Simulation summary

Compound	Symmetry	Case	Theory	Remark	Result
SnGe3	P-6m2	P substituting for Ge (site 4 of 6), 1 in 36	PBEsol	-	calculated gap between filled and empty levels 0.000 eV
Ge2Si	Pmm2, No. 25	neutral Ge-site vacancy (site 5 of 8), 48-atom cell	r2SCAN	-	calculated gap between filled and empty levels 0.000 eV
HgZn5S3Te3	P3m1, No. 156	-	vdW-DF-cx	-	calculated gap between filled and empty levels 0.000 eV
In6NP5	Pmm2, No. 25	Sn atom occupying an In lattice site (site 4 of 4), 1 in 12	PBEsol	-	calculated gap between filled and empty levels 0.000 eV
juangodoyite Na2CuC2O6	P21/c	Pb substituting for Na, 1 in 8	HSE06	-	calculated gap between filled and empty levels 0.017 eV; net spin moment of the cell 3 μB; largest spin moment on one atom 0.744 μB
YAgW2O8	C2/m	neutral O vacancy (site 3 of 5), 24-atom cell	RS-DDH	-	calculated gap between filled and empty levels 2.732 eV
SrRu2O6	P-31m, No. 162	C atom occupying an O lattice site, 5.56% C	mBEEF	doubtful: the cells may be in different spin or electronic states, so their differences needn't come from the stated change	calculated gap between filled and empty levels 0.340 eV
Hg2SSe	I-42d, No. 122	Bi atom occupying a Se lattice site, 1 in 10	r2SCAN	-	calculated gap between filled and empty levels 0.000 eV
hexagonal HgO	-	Co atom occupying a Hg lattice site, 8.33% Co	HSE06	-	calculated gap between filled and empty levels 1.492 eV; net spin moment of the cell 3 μB; largest spin moment on one atom 2.669 μB
AgIn5S4Se4	P-42m, No. 111	As atom occupying a Se lattice site, 1 in 8	vdW-DF2	-	calculated gap between filled and empty levels 0.000 eV
CdSnPSb	Cc	Ag substituting for Cd, 10% Ag	LDA	-	calculated gap between filled and empty levels 0.000 eV
kesterite Cu2ZnGeTe4	-	Sn atom occupying a Zn lattice site, 1 in 4	PBEsol	-	calculated gap between filled and empty levels 0.000 eV